Computed values

| Formula | Symmetry | Functional | Result |
|---|---|---|---|
| monoclinic La-Sc compound LaSc$_2$ | #12 | r²SCAN | minimum Sc–Sc interatomic distance 3.15 angstrom; minimum lanthanum–scandium bond distance d$_{min}$ 3.38 angstrom |
| orthorhombic barium silver germanide BaAg$_4$Ge$_2$ | #65 | r²SCAN | Ba 5d PDOS at E$_F$ (states/eV/Ba atom) 0.48; Ag 4d PDOS at E$_F$ (states/eV/Ag atom) 0.055; Ge 4s PDOS at E$_F$ (states/eV/Ge atom) 0.061; Ge 4p PDOS at E$_F$ (states/eV/Ge atom) 0.54 |
| tetragonal Y-Ru-Zn compound Y$_5$Ru$_2$Zn | #140 | r²SCAN | main component V$_{zz}$ of the EFG tensor at Ru -5.12 ×10²¹ V/m²; asymmetry parameter of the electric field gradient at Ru 0.16; absolute value of eQV_zz/h at the ruthenium nucleus 56.9 MHz; frequency of the uppermost Ru NQR line 17.0 MHz; main component V$_{zz}$ of the EFG tensor at Zn 0.14 ×10²¹ V/m²; asymmetry parameter of the electric field gradient at Zn 0.00 |
| monoclinic lanthanum selenide La$_5$Se$_7$ | #12 | r2SCAN+rVV10 | color coordinate L* 54; a* 0.00; yellowness (b*) -6; C* (CIELAB color) 6 |